Simulation summary

Calculations on tetragonal TiLaO2Te (P4/mmm) with LAK yield an electronic DOS in a window of about ±0.2 eV centered on the Fermi energy of 0.352 states/eV per atom, a DOS spin polarization near EF of 62.12 % and a max. atomic spin moment ms of 0.544 Bohr magnetons. Calculations on rhombohedral Al2CoB6 (R-3m) with PBEsol yield a theoretical band-gap energy of 0.0 eV. Calculations on tetragonal SnSiC2 (P-4m2) (-3% (110) biaxial strain) with MACE-MPA-0 (machine-learned potential) yield a strain energy of 18.67 meV per atom and a mean in-plane normal stress in the tension-positive convention of -7.687 GPa. With PBEsol, we obtain for rhombohedral VLi8O6 (R-3) (+0.75% (0001) biaxial strain) a (0001) out-of-plane strain of -0.479 %. With PBE, we obtain for orthorhombic V2S5 (Pmmn) (under 1.5 GPa pressure) a theoretical band-gap energy of 0.4 eV. Calculations on rhombohedral Al8C4S3O (R3m) (+1.5% equibiaxial strain in (0001), other strain components zero) with PBEsol yield a strain energy of 6.064 meV per atom and a mean in-plane normal stress in the tension-positive convention of 4.431 GPa. Calculations on orthorhombic NbVSe4 (Cmmm) (+2% (001) biaxial strain) with MS2 yield an electronic DOS in a window of about ±0.2 eV centered on the Fermi energy of 0.552 states/eV per atom, a DOS spin polarization near EF of 35.49 % and a max. atomic spin moment ms of 1.460 Bohr magnetons. With LDA, we obtain for ZrI4 (P-43m) (remark: without LO-TO splitting) a maximum zone-center phonon frequency (no LO-TO splitting) of 256 cm^-1. Calculations on triclinic V7MgO12 (P1) with PBE+U yield a mean atomic volume of 11 Å³ per atom. With r2SCAN+rVV10, we obtain for cubic Sb2Pb2O7 (Fd-3m) (remark: doubtful: it includes the strain energy of another functional's geometry) a heat of formation of -1.6 eV atom⁻¹. With LDA, we obtain for Mg2CdZnTe4 (Pm) (remark: doubtful: it includes the strain energy of another functional's geometry) a heat of formation of -0.6 eV atom⁻¹. With GW (G₀W₀@PBE), we obtain for BSb (F-43m) a theoretical minimum direct band gap of 3.492 eV. Calculations on hcp Fe (P63/mmc) (+1.5% biaxial strain in the (0001) plane, other dimensions held) with PBEsol yield an electronic DOS in a window of about ±0.2 eV centered on the Fermi energy of 1.247 states/eV per atom, a Fermi-surface average of vF of 3.626 10⁵ m/s, a strain energy of 10.11 meV per atom and a mean in-plane normal stress in the tension-positive convention of 10.81 GPa. With PBEsol, we obtain for LiLaAu4Ge4 (P4mm) a mean atomic volume of 20 Å³ per atom. With MACE-MPA-0 (machine-learned potential), we obtain for tetragonal HfTiCN (P4/mmm) an elastic stiffness coefficient c44 of 163.8 GPa. Calculations on orthorhombic Ni5PtFe2 (Pmmm) (-2.4% (100) biaxial strain) with PBEsol (remark: doubtful) yield a strain energy of 13.72 meV per atom.